First-principles data

Task: estimate the r²SCAN+rVV10 result for a c-HfO$_2$ (111) slab in vacuum (Fm-3m, 5 cation layers) (at -1.5% biaxial strain, bare, held to its symmetry) (remark: not checked against measurements; keeps its phase only while its symmetry is held).
Answer: mean bond length of O bound to 3 cations (at the surface) 2.19 Å, mean Bader charge of O bound to 3 cations (at the surface) -1.35 e, mean bond length of O bound to 4 cations (at the surface) 2.16 Å and mean Bader charge of O bound to 4 cations (at the surface) -1.35 e

Q: What does r²SCAN+rVV10 give for a free-standing (-111) slab of monoclinic (P21/c) Hf$_{0.5}$Zr$_{0.5}$O$_2$ with 5 cation layers (Hf and Zr in alternate planes, with 4 × (O replaced by NH) on each face per 44 Å² cell) (remark: not checked against measurements; sensitive to the arrangement of H)?
A: The mean bond length of O bound to 3 cations (at the face with the higher vacuum level) is 2.12 Å, the mean Bader charge of O bound to 3 cations (at the face with the higher vacuum level) is -1.33 e, the mean bond length of O bound to 4 cations (at the face with the higher vacuum level) is 2.20 Å and the mean Bader charge of O bound to 4 cations (at the face with the higher vacuum level) is -1.36 e.